Computed values

Calculations on *CH$_{3}$NHCH$_{2}$ → *CH$_{3}$NHCH + *H over Ru(0001) with RPBE//rev-vdW-DF2 (remark: not checked against measurements) yield a reaction energy at infinite separation of the adsorbed species of -0.18 eV.